| compound | system | method | remark | most stable defect charge state at the valence-band edge of 4H-SiC [e] | stable charge state at the CBM of 4H-SiC [e] |
|---|---|---|---|---|---|
| Si vacancy near the interface of SiO2 on 4H-SiC(11-20) | 0.7 Å into the 4H-SiC from interface 2, at a site bonded to 3 C + 1 O | hybrid DFT (HSE06) | one site in one model; shallow levels aren't counted; the defect moves or rebonds away from this site; includes a wider rearrangement of the stack; probably a metastable form | 2 | -2 |